Computed values

Formula  Symmetry  System  Functional  Remark  Result
Ge substituting for one Mo atom 0.7 Å beneath the stepped Mo(321) surface  -  -  BEEF-vdW on rescaled rev-vdW-DF2 geometries  the same calculation in rev-vdW-DF2 missed its lab check on pure metals  substitution energy E_sub (Ge on the Mo site, elemental solid reference states) -1.38 eV; ΔE_seg (this site minus the equivalent site at 4.0 Å depth) -1.54 eV
Ta(110) with adsorbed HF and no other surface species or termination layer  -  coverage 0.81 per nm², reacted: split into F (on Ta) and H (on Ta), 1 F-H bond opened  r²SCAN+rVV10  this method missed its lab check; other products may be lower  adsorption energy of the reacted state relative to the gas-phase molecule (negative if exothermic) -3.36 eV
surface reaction CH3C(CH3)N_ads → CH3C(CH2)N_ads + H_ads on NiSi(111), Ni/Si termination  -  -  rev-vdW-DF2  this method missed its lab check  activation energy from the adsorbed reactant 0.92 eV
amorphous In-Ga oxide (In:Ga = 1:5)  -  O atom (bonded to 2 In and 1 Ga at 1.80 to 2.13 Å), defect-free, quenched sample 2  r²SCAN with semicore states  such values missed their lab check; a learned potential made the glass  ¹⁷O quadrupolar coupling constant C_Q 5.87 MHz
monoclinic arsenic triselenide  -  boron interstitial defect (B_{i})  r²SCAN+rVV10  -  QTAIM charge of the B atom with the defect in the +3 charge state 0.99 e; QTAIM charge of the B atom with the defect in the +1 charge state 0.63 e; QTAIM charge of the B atom with the defect in the 0 charge state 0.63 e; QTAIM charge of the B atom with the defect in the -1 charge state 0.64 e
gaseous SiH2Br2  -  name: dibromosilane  binary-encounter-Bethe (BEB) theory on Hartree-Fock orbitals with an ωB97M-V threshold  not checked against measurements  kiz (Maxwellian, Te = 2 eV) 2.6e-16 m³/s; kiz (Maxwellian, Te = 3 eV) 2.4e-15 m³/s; kiz (Maxwellian, Te = 5 eV) 1.7e-14 m³/s; kiz (Maxwellian, Te = 10 eV) 8.6e-14 m³/s
a-Ga2O3  -  O atom (bonded to 3 Ga; 2.88 Å from the defect) at interstitial H (charge -1; as a hydroxyl; nearest metals Ga at 2.4 Å, Ga at 2.4 Å, Ga at 2.5 Å, Ga at 2.8 Å and Ga at 3.2 Å)  r2SCAN meta-GGA  not checked against measurements; a learned potential made the glass; metals trap two of the electrons, and in HSE06 such forms are almost never as stable as charge +1; includes a lasting rearrangement of the glass; without the cell's charged background, about 0.2 eV higher per unit of positive charge; with the core hole its sign may differ  initial-state ΔBE(O 1s) vs. the O mean in the defect-free film 0.65 eV; initial-state contribution to the O 1s binding energy shift, referenced to the same atom with no defect present -0.25 eV
F on O's site in amorphous In-Ga-Zn oxide (In:Ga:Zn = 5:1:6)  -  at an O site originally bonded to Ga at 1.90 Å, Zn at 1.97 Å, In at 2.11 Å, Zn at 2.12 Å, Fermi level at the conduction band minimum, against ½F2 and ½O2  HISS  a learned potential made the glass; not checked against measurements; one site in one model  defect formation energy E^f[X^q] for q = +1 -0.97 eV
Ta2CrB2  P4/mbm  r2SCAN structure  PBEsol + Boltzmann transport with a constant mean free path  the same calculation in r2SCAN missed its lab check; a component's sign depends on the scattering that is assumed  ordinary Hall coefficient R0 at 295 K in a weak field parallel to a (negative for electron-like carriers) 2.10 ×10⁻¹⁰ m³/C; ordinary Hall coefficient R0 in the low-field limit (T = 295 K, H ∥ c, negative for electrons) -9.38 ×10⁻¹⁰ m³/C; ordinary ⟨RH⟩ (295 K, B → 0, orientation average) -1.72 ×10⁻¹⁰ m³/C
appearance of Cl⁺ from gaseous TaCl2Br2 under electron impact (co-products: TaClBr2 + 2 e⁻)  -  -  r²SCAN-D4//ωB97X-D3(BJ)  not checked against measurements; a ground state's spin is unsure  thermodynamic threshold (T = 0 K) 17.58 eV
reaction Rh(CH2CHCH2)(CO)* → Rh(CO)* + CH2CHCH2* on Si-terminated MnP-type RhSi(011) (axes b < a < c)  -  -  harmonic transition-state theory on RPBE//rev-vdW-DF2  only an estimate, as no saddle converged  log10 kf(200 °C) in s⁻¹ 8.9; log10 kf(300 °C) in s⁻¹ 9.6; log10 kf(400 °C) in s⁻¹ 10.1; log10 of the reverse reaction rate per site in s⁻¹ at unit coverages and 300 °C 11.2
surface step BH2OC(CH3)(CHC(CH3)(O))* → BHOC(CH3)(CHC(CH3)(O))* + H* on the Ni(111) surface  -  -  RPBE//rev-vdW-DF2  -  apparent activation energy relative to the gas-phase reactant 0.75 eV
amorphous oxide of Ga and Zn in the atomic ratio 1:2  -  O vacancy holding one H (charge 0; with one electron trapped on metals)  r2SCAN meta-GGA  not checked against measurements; a learned potential made the glass; such forms are almost never the stable ones; some sites may ionize in a larger cell  standard deviation of the full EPR spectrum due to In, Ga and H hyperfine coupling, averaged over 10 sites 66.7 mT; σ of the entire EPR pattern (In, Ga and H hfs), min of 10 sites 1.7 mT; greatest overall electron spin resonance rms line width due to In, Ga and H hyperfine structure among 10 sites 125.5 mT; 1σ variation in the total rms hyperfine broadening of the ESR spectrum by In, Ga and H nuclei over 10 sites 42.2 mT
monoclinic zirconia  P2_1/c  substitutional rhenium impurity at the zirconium site (Re_{Zr}), total magnetization (μB): 0 for q = +3, 1 for q = +2  r2SCAN meta-GGA  such energies were too low in their lab check  vertical optical emission energy, conduction band to defect, charge +3 before capture 2.40 eV; vertical excitation energy from the defect level to the CBM, initial charge state +2 3.96 eV
amorphous In-Ga oxide (In:Ga = 3:1)  -  O atom (bonded to 4 In; 3.23 Å from the defect) at an O vacancy (charge 0; the missing O was bonded to 2 In and 1 Ga; nearest metals Ga at 1.6 Å, In at 2.0 Å, In at 2.6 Å, In at 2.9 Å and In at 3.7 Å)  r2SCAN meta-GGA  such values missed their lab check; a learned potential made the glass  ¹⁷O quadrupolar coupling constant C_Q 3.52 MHz; asymmetry parameter η of the electric field gradient tensor 0.68
intermediate in the aqueous cleavage of the Si-N bond of Si(OSiH3)2(OH)-NHSiH3 (a cluster model of silicon oxynitride) by acid hydrolysis with H3O⁺  -  3 further explicit waters, etchant at 1 mol/L, associative path; at this point: adduct  B3LYP-D4/C-PCM  -  Si–N(leaving group) distance 1.954 Å
Si-Ge bond breaking by H2F3⁻(aq) in SiGe modeled as a Si(GeH3)(OH)2-GeH3 cluster  -  extra explicit waters: 3, etchant: 1 M, mechanism: associative  ωB97M-V/SMD//B3LYP-D4  this method missed its lab check; ωB97M-V's barriers for Ge and SiGe are far above those from measured etch rates  Gibbs free energy barrier at 25 °C (largest rise from the reactants or any preceding minimum) 43.7 kJ mol⁻¹; log10 of the Eyring rate constant per bond (s⁻¹) at 25 °C and 1 M etchant 5.1; log10 of the bimolecular Eyring rate constant per bond (L mol⁻¹ s⁻¹, 25 °C, dilute limit) 5.1
OH-terminated amorphous SiO2 (4.1 OH nm⁻²)  -  reaction O-H* + BCl3 → O-BCl2* + HCl, 1.45 nm² of surface per supercell  optB88-vdW//r²SCAN+rVV10  not checked against measurements; one patch of a glass that a learned potential made; the slab has a lower form  energy change of reaction from isolated reactants to adsorbed products -0.88 eV; net reaction energy with reactants and products at infinite separation -0.50 eV; E_des of the gaseous product 0.38 eV
gas-phase reaction SiMe(OMe)3 + H2O → SiMe(OH)(OMe)2 + MeOH  -  -  r²SCAN-D4//PBE0-D3(BJ)  not checked against measurements; the barrier from the reactants' complex may be much higher  single-step enthalpy barrier at 298 K from separated reactants 83.1 kJ mol⁻¹
Cu bulk  Fm-3m  etch reaction Cu(s) + HI(g) + PMe3(g) → CuI(PMe3)(g) + 0.5 H2(g)  r²SCAN+rVV10  -  overall reaction energy per removed atom -0.47 eV
Ir(acac)(CO)2 adsorbed on the Ir(111) surface  -  acac: acetylacetonate  optB88-vdW//rev-vdW-DF2  the same calculation in rev-vdW-DF2 missed its lab check on binding energies  ΔG_ads (harmonic approximation, 200 °C, 10 Pa) -1.56 eV; ΔG_ads (harmonic approximation, 300 °C, 10 Pa) -1.26 eV; ΔG_ads (harmonic approximation, 400 °C, 10 Pa) -0.97 eV
O vacancy near where SiO2 meets the (11-20) face of 4H-SiC  -  0.0 Å into the amorphous SiO2 from interface 1, total charge 0, reaction: Si-Si + H2 → Si-H + H-Si  r²SCAN+rVV10  one path at one site in one model; may include a change elsewhere in the stack; not checked against measurements  energy of the transition state with respect to the neutral site plus free H2 2.09 eV; final-state energy, EFS, with the bare neutral site and H2 in the gas phase as the energy zero 0.31 eV
otherwise H-covered Si(001)-2×1  -  band of the rock of CH3 bonded to Si (mixed with the wag of SiH2 bonded to C and Ge; Si-C stretch of CH3 bonded to Si; the lower in wavenumber of 2 such; one mode per cell) at the reacting site after the step SiH3CH3(g) → SiH2CH3* + H* (at the two atoms of one dimer (bare Ge and bare Ge)), 2.4 nm² cell  DFT (PBEsol)  the product may have lower forms  harmonic frequency 640 cm⁻¹
gas-phase reaction GaF3 + H2S → GaF2(SH) + HF  -  -  transition-state theory on r²SCAN-D4//PBE0-D3(BJ)  not checked against measurements; the saddle lies below the separated products; the reactants first form a complex; the barrier from the reactants' complex may be much higher; at the collision or kT/h limit  log10(k_obs/s⁻¹) under pseudo-first-order conditions, 100 Pa co-reactant, 200 °C 6.9; log10(k_obs/s⁻¹) under pseudo-first-order conditions, 100 Pa co-reactant, 300 °C 6.8
one Pt atom on a free-standing h-BN monolayer with a four-atom vacancy (one N atom plus its three nearest neighbors removed)  -  -  RPBE on r²SCAN+rVV10 geometries  the same calculation in r2SCAN+rVV10 missed its lab check  E_ads at the most favorable site, referenced to the isolated atom, positive for binding 5.32 eV; energy of the lowest-energy site referenced to the adatom on the pristine sheet -4.29 eV
interstitial O near the interface of amorphous HfO2 on amorphous In3GaZn2O8  -  0.9 Å into the amorphous HfO2 from interface 1, bonded to 2 Hf + 1 O at charge +1, bonded to 1 Hf + 1 In + 1 Zn at charge -2  HSE06 hybrid DFT  one site in one model; a metastable level; this method missed its lab check  (0/-1) charge transition level above the VBM of amorphous In3GaZn2O8 1.98 eV; (0/-1) charge transition level below the CBM of amorphous In3GaZn2O8 0.28 eV; (0/-1) charge transition level above the VBM of amorphous HfO2 2.40 eV; (0/-1) charge transition level below the CBM of amorphous HfO2 3.15 eV; (-1/-2) charge transition level above the VBM of amorphous In3GaZn2O8 1.21 eV; (-1/-2) charge transition level below the CBM of amorphous In3GaZn2O8 1.05 eV
bare Ru(0001)  -  surface Ru atom (bonded to 9 Ru, and to C of the adsorbate; level with the adsorbate-free surface's top heavy atom; one of 3 alike) beside the adsorbed product of the step Ru(dmbd)(CO)3 → Ru(dmbd)(CO)2* + CO* (dmbd = 2,3-dimethylbutadiene), coverage 0.99 per nm²  r²SCAN+rVV10  the product may have lower forms  length of the shortest ruthenium–ruthenium bond 2.57 Å; length of the longest ruthenium–ruthenium bond 2.82 Å; interatomic distance of the Ru-C bond (substrate to adsorbate) 2.17 Å
the gas-phase reaction Ba(OMe)2 → Ba(OMe) + OMe  -  -  CCSD(T)//PBE0-D3(BJ)  not checked against measurements  bond dissociation energy at 298 K (as an enthalpy) 380.7 kJ mol⁻¹
zb-Al0.67Sc0.33N supercell whose cation sublattice is 2.08% calcium and whose anion sublattice is 2.08% oxygen  -  0 GPa, Al31Sc16CaN47O quasirandom supercell, single configuration  DFT (PBEsol)  not checked against measurements  energy difference from the wurtzite phase, E − E_wurtzite 110.7 meV per formula unit
hexagonal lanthanum oxide  P-3m1  zirconium hopping between interstitial positions, path: the lowest for long-range travel within one plane, charge +4  HSE06 hybrid DFT  not checked against measurements  migration energy barrier 1.28 eV; migration volume (positive if pressure raises the barrier) 5.4 Å³; rate of change of the diffusion barrier with equibiaxial tensile strain in the (001) plane -101 meV/%; min. dE_m/dε over orientations (uniaxial stress ∥ [100], tensile ε > 0) -57 meV/%; maximum strain derivative of the migration barrier over orientations, uniaxial stress along [100] (tensile strain positive) 15 meV/%
Ni(CH3C(O)CHC(CH2)O) adsorbed on Si-terminated NiSi2(111)  -  -  optB88-vdW//rev-vdW-DF2  the same calculation in rev-vdW-DF2 missed its lab check  formation energy ΔEf with respect to solid nickel and gaseous CH4, H2O and H2 3.61 eV
the reaction Al(CH3)ClI* → Al(CH3)Cl* + I* on Al-terminated θ-CuAl2(001)  -  -  rev-vdW-DF2  this method puts whole depositions too far uphill  reaction energy with each species adsorbed separately 0.06 eV